We ran r2SCAN on HSE06 geometries on Nb on Zr's site next to a vacancy of O in monoclinic ZrO2 (P21/c) (charge -1, spin 1, on the O site with 4 Zr at a mean 2.21 Å, about C1 symmetry, nucleus: Nb with 6 O at 2.12 to 2.27 Å, part of the defect and with the most spin) (remark: not checked against measurements) and found that its ⁹³Nb quadrupole coupling constant e²Qq/h is -25.6 MHz.